HSE06+D3(BJ) gives As2SSe2 (C2/m) a calculated lowest direct band-gap energy E_dir of 1.282 eV, a harmonic mean of the directional hole effective masses of 0.427 m0 and a median energy of optical excitations of 3.539 eV.

revTPSS predicts that yttrium tantalum oxide (Y3TaO7) (Cmcm) has a calculated lowest direct band-gap energy E_dir of 3.749 eV.